Calculated properties

DFT (PBEsol) run on RbLi7O4 (P-43m) finished: hole mass (harmonic mean over directions) = 2.299 m_e, highest zone-centre vibration of the computed cell = 596.5 cm⁻¹
PBE0 run on HfPtSi (F-43m), +2% uniaxial strain along [001], other dimensions held finished: calculated band gap = 2.42 eV
PET-OMAD-S+D3(BJ) (machine-learned potential) run on MgHg6Se5Te2 (R3m), biaxial ε∥ = -1.6%, (0001) plane finished: energy relative to the unstrained cell = 3.397 meV/atom, mean in-plane stress, positive in tension = -1.181 GPa
DFT (PBEsol) run on NaAuBaTeSe (P2), -2.4% uniaxial strain along [010] finished: lowest optical phonon at the zone centre (negative if imaginary) = 35.78 cm⁻¹, mean electronic relative permittivity = 6.324, long-wavelength refractive index (mean over directions) = 2.515
HSE06+BSE run on Cs2O8IBr (I-4m2), (001) biaxial strain, ε∥ = +1.5%, ε⊥ = 0 finished: binding energy of the lowest direct exciton = 2.914 eV, energy of the lowest bright exciton = 3.134 eV
DFT (PBEsol) run on InGaAl4P2Bi4 (Cm) (remark: without LO-TO splitting) finished: highest zone-center phonon frequency = 416 cm⁻¹
PET-OMat-S+D3(BJ) (machine-learned potential) run on BiMoN3 (Pmc21) finished: bulk modulus = 84 GPa
r²SCAN+SOC run on MgLaCuP2 (P3m1) finished: mean electron effective mass = 0.53 electron masses